Calculations on a neutral Si interstitial in Si (Ia-3) (32-atom cell, from the pure elements) with DFT (PBE) yield an energy of formation of 2.67 eV.